Calculated properties

Within DFT-PBEsol, LiTiSe2 (R-3m) is found to have a formation energy of -1.24 eV per atom. La2Ti2HfZrPt4 (C222) was studied in r2SCAN+SOC, where its formation energy equals -0.96 eV per atom. Pd3Sn (P6_3/mmc) was studied in DFT-PBEsol, where its formation energy equals -0.51 eV per atom. FeIr4Mg3 (P4/mmm) was studied in DFT-PBEsol, where its formation energy equals -0.15 eV per atom. Within AM05, InGa3AsBi3 (Amm2) is found to have a formation energy of -0.03 eV per atom. Within DFT-HSE06, Nb2Co5NiAl4 (I4/mmm) is found to have a formation energy of -0.28 eV per atom. Within DFT-PBEsol, YFeGa5 (P4/mmm) is found to have a formation energy of -0.45 eV per atom. Within DFT-r2SCAN, IrAg6 (I4/mmm) (remark: doubtful: it includes the strain energy of another functional's geometry) is found to have a formation energy of 0.18 eV per atom. Ti2PtAl3 (R-3m) was studied in MACE-MPA-0 (machine-learned potential), where its formation energy equals -0.70 eV per atom. Within DFT-HSE06, CsNbS2 (P-6m2) is found to have a formation energy of -1.21 eV per atom. Within PET-OMat-S (machine-learned potential), PtAg2CuAl4 (P3m1) is found to have a formation energy of -0.32 eV per atom. Ca3ScAu4 (P4/mmm) was studied in PET-MAD-S 1.6 (machine-learned potential), where its formation energy equals -0.82 eV per atom. Sn4H6Cl10Ge4 (P-1) was studied in optB88-vdW (remark: doubtful: it includes the strain energy of another functional's geometry), where its formation energy equals -0.45 eV per atom. Mg2ZnSe2Te (Cmc2_1) was studied in DFT-r2SCAN, where its formation energy equals -1.13 eV per atom. V2Pd (Cmmm) was studied in DFT-PBEsol, where its formation energy equals -0.08 eV per atom. Within DFT-HSE06, ordered Sr0.8Ba0.2S (I4/m) is found to have a formation energy of -2.29 eV per atom.